Formula	Space group	Case	Method	Remark	Relaxed W$_{sep}$ (1×1 cell, total for the two surfaces) [J m-2]	Unrelaxed work of separation (both surfaces combined) [J m-2]	Theoretical cohesive strength for rigid-block separation [GPa]	Opening displacement at peak traction [Å]	Rigid decohesion energy per bond crossing the cleavage plane [eV]
TiSi	Pnma, No. 62	cleavage fracture on (001) planes, isotypic with FeB, axes ordered b < c < a, fracture between layers 1.28 Å apart, Ti exposed on both fracture faces	DFT (r2SCAN)	not checked against measurements	4.02	4.40	33.1	0.54	0.81